compound	method	remark	valence offset (film less substrate) [eV]	conduction offset (film less substrate) [eV]
MgBe2N2 (10-11) on top of InP (100)	r2SCAN+rVV10 with HSE06 band edges	-	-0.839	3.21
rhombohedral CuAlO2 (01-12) on top of Ca2SnO4 (111)	r2SCAN+rVV10 with HSE06 band edges	-	1.56	0.585
Cr2O3 (0001) on top of hexagonal MoS2 (0001)	r2SCAN+rVV10 with HSE06 band edges	-	-0.738	2.36
B (11-20) on top of ZnSe (110)	r2SCAN+rVV10 with HSE06 band edges	-	1.20	0.909
trigonal SiO2 (10-10) on top of NdBO3 (100)	r2SCAN+rVV10 with HSE06 band edges	4f levels left out	-0.582	0.860
CaS (100) on top of PdS (001)	r2SCAN+rVV10 with HSE06 band edges	-	-0.468	2.05
Bi2O2Se (101) on top of InS (010)	r2SCAN+rVV10 with HSE06 band edges	-	1.47	0.532
Pm-3m KMgH3(100) on I-4 Cu2ZnSnS4(100)	r2SCAN+rVV10 with HSE06 band edges	-	-1.05	1.24
KI (110) on top of ZnSe (110)	r2SCAN+rVV10 with HSE06 band edges	-	-1.17	1.20
cubic HfO2 (110) on top of trigonal SiO2 (10-11), lattice match 3	r2SCAN+rVV10 with HSE06 band edges	-	-0.0579	-2.49
La3TaO7 (110) on top of BeTe (111)A, lattice match 3	r2SCAN+rVV10 with HSE06 band edges	-	-2.95	-0.410
Ge (111) on top of CeO2 (111)	r2SCAN+rVV10 with HSE06 band edges	-	2.22	-0.586
cubic CdSe (111)A on top of Bi2Se3 (0001)	r2SCAN+rVV10 with HSE06 band edges	-	-0.309	0.860
Y2GeO5 (20-1) on top of HfSiO4 (100)	r2SCAN+rVV10 with HSE06 band edges	-	0.685	-0.743
ThSiO4 (110) on top of InS (101)	r2SCAN+rVV10 with HSE06 band edges	-	-2.99	1.93
BaSiO3 (001) on top of tetragonal GeO2 (100)	r2SCAN+rVV10 with HSE06 band edges	-	-0.944	1.77
CaO (100) on top of RuSb2 (101)	r2SCAN+rVV10 with HSE06 band edges	-	-2.35	2.45
BaSe (100) on top of NaLuS2 (0001)	r2SCAN+rVV10 with HSE06 band edges	-	-0.0219	-0.602
P31c Si3N4(10-10) on Pnma GdScO3(100)	r2SCAN+rVV10 with HSE06 band edges	4f levels left out	1.87	1.73
PbSe (111) on top of hexagonal MoS2 (0001)	r2SCAN+rVV10 with HSE06 band edges	-	1.04	-0.100
R-3m CdCN2(01-12) on Fd-3m Si(100)	r2SCAN+rVV10 with HSE06 band edges	-	-1.73	0.752
Fm-3m Na2O(111) on F-43m BAs(111)A, fit 3	r2SCAN+rVV10 with HSE06 band edges	-	-0.685	1.15
SrZn2P2 (0001) on top of GaS (0001)	r2SCAN+rVV10 with HSE06 band edges	-	1.44	0.608
BaO (100) on top of GaAs (100), lattice match 2	r2SCAN+rVV10 with HSE06 band edges	-	-2.19	-0.270